DFT results

crystal; space group; case; method; remark; result
gallium arsenide; -; tellurium dopant on an arsenic site neighboring the arsenic vacancy; DFT-HSE06; "Te_As–v_As can rearrange into a lower defect; v_As can rearrange into a lower defect"; complex binding energy (> 0 is attractive) for Te_{As}• + V_{As}• → (Te_{As}-V_{As})•• 0.10 eV
Sr4SnSe5; I4; (100) surface, ending in half a plane of SnSe over SrSe, from the bulk band edges; r2SCAN+rVV10; -; ionization energy 4.4 eV
β-gallium(III) oxide; -; sulfur dopant on an oxygen site neighboring a silicon dopant on a gallium site; DFT-HSE06; -; "complex binding energy (> 0 is attractive) for S_{O}•• + Si_{Ga}• → (S_{O}-Si_{Ga})••• -1.22 eV; complex binding energy (> 0 is attractive) for S_{O}× + Si_{Ga}• → (S_{O}-Si_{Ga})• -0.49 eV"
Ga3LaCaS7; P21, No. 4; holmium dopant on a calcium site, at the allowed chemical potentials that minimize its formation energy; r2SCAN with HSE06 band edges; -; "defect formation energy ΔHD,q (q = +1, EF = EV) -1.46 eV; defect formation energy ΔHD,q (q = 0, EF = EV) 1.59 eV; defect formation energy ΔHD,q (q = -1, EF = EV) 3.96 eV"
4H-silicon carbide; -; titanium dopant on a silicon site neighboring the silicon vacancy; DFT-HSE06; "Ti_Si–v_Si(+1) can rearrange into a lower defect; Ti_Si–v_Si can rearrange into a lower defect; shallow levels aren't counted"; highest stable q 1 e
Bi3AgTe5; C2/m, No. 12; bismuth vacancy, 4i site at (0.03, 0, 0.29), under the growth conditions most favorable for the defect; r2SCAN+rVV10 with HSE06 band edges; further charges may be stable; "defect formation energy ΔHD,q (q = +1, EF = EV) 1.04 eV; defect formation energy ΔHD,q (q = -3, EF = EV) 1.10 eV"
molybdenum mononitride; P63/mmc, No. 194; neutral molybdenum vacancy, 2a site (0, 0, 0), Mo-rich conditions; DFT-r2SCAN; -; "ΔEf without atomic relaxation -0.24 eV; change in total magnetization 0.0 μ_B"
SnS1−xTex (x = 0.1); Pnma, No. 62; disordered solid solution; r2SCAN+rVV10; -; volume per atom 26 Å3/atom
zinc-blende AlAs; F-43m; Te on As's site next to a vacancy of Al; DFT-HSE06; "v_Al(+1) can rearrange into a lower defect; v_Al can rearrange into a lower defect"; complex binding energy (> 0 is attractive) for p-type limit, EF = Ev 0.65 eV
ordered Hg0.25Cd0.75S; P-43m, No. 215; mercury vacancy; DFT-HSE06; further charges may be stable; "(+2/+4) charge transition level above the VBM 0.24 eV; (+2/+4) charge transition level below the CBM 1.43 eV; (0/+2) charge transition level above the VBM 0.73 eV; (0/+2) charge transition level below the CBM 0.93 eV; (−2/0) charge transition level above the VBM 0.84 eV; (−2/0) charge transition level below the CBM 0.82 eV"
monoclinic indium tantalate; -; tantalum vacancy, at the allowed chemical potentials that minimize its formation energy; r2SCAN with HSE06 band edges; further charges may be stable; "defect formation energy ΔHD,q (q = -3, EF = EV) 15.54 eV; defect formation energy ΔHD,q (q = -4, EF = EV) 18.10 eV; defect formation energy ΔHD,q (q = -5, EF = EV) 21.13 eV"
Y3GaS; Cmcm; (130) surface, ending in YGa over 2 Y; r2SCAN+rVV10; -; work function 3.3 eV
dicalcium hexaborate; P21/c, No. 14; (001) face, terminated by BO (out of BO2), with B, O (out of BO2), O, BO, BO, CaO2, 2 O, BO, Ca, BO, BO, Ca, BO, 2 O, CaO2, BO, BO, O and BO2 beneath, from the bulk band edges; DFT-r2SCAN; -; ionization energy 7.8 eV
ordered Hf0.5Zr0.5O2; Pc, No. 7; yttrium dopant on a zirconium site neighboring the oxygen vacancy, ordered alloy; DFT-HSE06; -; "(−3/−1) charge transition level above the VBM 5.28 eV; (−3/−1) charge transition level below the CBM 0.31 eV"
InMg2AgSe4; I-42m, No. 121; indium vacancy, at the allowed chemical potentials that minimize its formation energy; r2SCAN+rVV10 with HSE06 band edges; further charges may be stable; defect formation energy ΔHD,q (q = -3, EF = EV) 7.53 eV
LaAs2P3; P21/m, No. 11; germanium dopant on a phosphorus site, Wyckoff 4f, x = 0.38, y = 0.59, z = 0.02; r2SCAN with HSE06 band edges; -; "acceptor ionization energy (−1/0) 0.02 eV; (−1/0) charge transition level below the CBM 0.07 eV"
2H-molybdenum diselenide; -; iron dopant on a molybdenum site, at the allowed chemical potentials that minimize its formation energy; r2SCAN+rVV10 with HSE06 band edges; The perfect crystal gains by a distortion that a defect or a carrier set off in another calculation, so it is probably unstable at 0 K, and these numbers are for the undistorted form; "defect formation energy ΔHD,q (q = +2, EF = EV) 1.46 eV; defect formation energy ΔHD,q (q = +1, EF = EV) 1.28 eV; defect formation energy ΔHD,q (q = 0, EF = EV) 1.61 eV; defect formation energy ΔHD,q (q = -1, EF = EV) 2.45 eV; defect formation energy ΔHD,q (q = -2, EF = EV) 3.61 eV"
Co2Fe2Ge; R-3m, No. 166; (10-11) face, terminated by a half-occupied layer of Ge, with Fe beneath; DFT-r2SCAN; -; half the trace of the surface stress tensor (tensile positive) 2.8 N/m
ZnAuCa2; Amm2, No. 38; (011) face, terminated by a half-occupied layer of Ca, with Ca and Au beneath and, on the other side, terminated by a half-occupied layer of Ca, with Zn beneath; DFT-r2SCAN; -; "mean surface excess energy per unit area 0.80 J/m2; mean direction-averaged surface stress (tensile positive) 0.5 N/m"
Al2CuAgSe4; I-42m, No. 121; silicon dopant on an aluminum site; r2SCAN with HSE06 band edges; -; "(0/+1) charge transition level above the VBM 1.50 eV; donor ionization energy (0/+1) 0.24 eV; acceptor ionization energy (−1/0) 1.52 eV; (−1/0) charge transition level below the CBM 0.23 eV"
V2Bi4O11; P-1, No. 2; oxygen vacancy, site multiplicity 2, Wyckoff letter i, coordinates 0.44, 0.81, 0.14; r2SCAN with HSE06 band edges; further charges may be stable; "(+1/+2) charge transition level above the VBM 2.22 eV; (+1/+2) charge transition level below the CBM 1.08 eV"
alpha-triphosphorus pentanitride; C2/c, No. 15; hole self-trapping; DFT-r2SCAN; -; "polaron binding energy 0.04 eV; energy level above the valence band maximum 0.63 eV; lattice deformation energy 0.59 eV"
FeCo2Si; Fm-3m, No. 225; Sb at infinite dilution; DFT-r2SCAN; it replaces Si; "solution energy at the solubility limit 1.42 eV; volume change of the host lattice 10.1 Å³ per solute atom"
BaTiO3; C2221; O vacancy, site 4b at 0 0.52 0.25; r2SCAN with HSE06 band edges; further charges may be stable; "(+1/+2) charge transition level above the VBM 3.59 eV; (+1/+2) charge transition level below the CBM 0.01 eV; (0/+1) charge transition level above the VBM 3.60 eV; donor ionization energy (0/+1) 0.00 eV"